With PET-OMat-S (machine-learned potential), we obtain for a tungsten-for-niobium substitution (WNb) in NbMoRu6 (P4/mmm) (substitution level 1/4) an energy of substitution of 0.3 eV.